Calculated properties

Compound	Symmetry	System	Method	Remark	Result	expt.
TaSSe	P-6m2	-	DFT-LDA	-	density of states N(E) averaged over approximately EF ± 0.2 eV 0.795 states/eV per atom	-
MgHgSeTe	Pmm2	-	r2SCAN meta-GGA	-	ΔHf -0.71 eV/atom	-
CoOCl	-	freestanding sheet	DFT (PBEsol)	-	average nearest-neighbour interatomic distance 1.987 Å; thickness between the outermost atoms 4.777 Å; lattice constant a 3.023 Å; b-axis length 3.687 Å; ⟨d⟩ from the Co site to its 6 NNs 2.004 Å	-
ordered Hf0.5Ti0.5Si2	Amm2	-1% equibiaxial strain in (010)	DFT (PBE)	-	mean atomic volume 15.2 Å^3/atom	-
Bi2O3	P-3m1	at 3 GPa	PET-OMAD-S (machine-learned potential)	-	softest optical mode frequency at q = 0 (negative if unstable) 65.91 1/cm	-
MgLu2S4 thiospinel	-	+1.2% equibiaxial strain in (001)	DFT (PBEsol)	-	theoretical density 5.172 g/cc; average nearest-neighbour interatomic distance 2.525 Å; shortest Mg–neighbor distance in the first coordination shell 2.475 Å; maximum first-shell Mg–neighbour separation r_max 2.475 Å; relative change in the (001) interplanar spacing -1.621 %	-
Ti2Ta2Si3Ge	Pmm2	+3.6% equibiaxial strain in (001)	DFT (PBE)	-	calculated band gap 0.00 eV	-
NbCoP	Pnma	-	DFT (PBE)	-	ΔHf -0.90 eV/atom	-
ordered W0.5Mo0.5O3	P4mm	(001) biaxial strain, ε∥ = +1.5%, ε⊥ = 0	PET-MAD-S 1.6 (machine-learned potential)	-	softest optical mode frequency at q = 0 (negative if unstable) -241.1 1/cm	-
Pt	Fm-3m	-	DFT-LDA	-	density of states N(E) averaged over approximately EF ± 0.2 eV 1.777 states/eV per atom; mean carrier speed at the Fermi energy 4.413 10⁵ m/s	-
FePTe3	-	freestanding sheet, +4% in-plane uniaxial strain perpendicular to the shortest lattice vector	DFT-LDA	doubtful	WF 4.95 eV	-
In3Ga2BN6	P3m1	at 2.5 GPa	DFT (PBE)	-	relative change in volume ΔV/V0 -1.673 %	-
Ti2PtNiSn2	R3m	-	MACE-MPA-0 (machine-learned potential)	-	mean atomic volume 18.9 Å^3/atom	-
InGa5N6	Cm	+3% [100] uniaxial strain, lateral dimensions fixed	PBE+D3(BJ)	-	hole effective mass (harmonic mean over directions) 0.342 m₀	-
K5RbS6	Amm2	-	PBE+D3	-	mean atomic volume 31.0 Å^3/atom	-
zincblende GaN	-	+2.4% equibiaxial strain in (001)	GW (G0W0@PBE)	-	calculated Eg (direct) 2.597 eV	unstrained GaN (zincblende, F-43m): band gap = 3.3 eV (0 K, direct)